We ran r2SCAN meta-GGA on InAlTe2 (indium aluminum telluride) (space group Cm) and found that its D_calc is 5.020 g/cm³, its average nearest-neighbor distance is 2.769 Å, its lattice parameter along the a axis is 6.908 Å, its unit-cell parameter b is 12.71 Å, its c is 6.897 Å and its conventional unit-cell parameter β is 119.9 degrees.